PtMo$_2$Ta (Ama2) | r2SCAN meta-GGA (remark: doubtful) | energy of mixing from Mo3Pt and Ta3Pt in the Pm-3n structure -38.25 meV/atom